Simulation summary

Task: estimate the r²SCAN result for a substitutional Ge impurity at the C site (Ge_{C}) in Ta2AlC (P63/mmc).
Answer: Ge site moment, m(Ge) 0 μ_B, relaxation volume ΔV_rel 15.9 Å^3 and d_min(Ge-Ta) 2.37 Å